tetragonal Si2GeC (P-4m2, #115) / SCAN / near-Fermi-level density of states (DOS, window half-width ≈ 0.2 eV): 0.166 states/eV per atom / mean carrier speed at the Fermi energy: 4.685 10⁵ m/s